At the PET-OMat-S (machine-learned potential) level, SnNi2Rh in P4/mmm (remark: without LO-TO splitting) shows a highest phonon wavenumber at q = 0 (without LO–TO splitting) of 240 cm-1.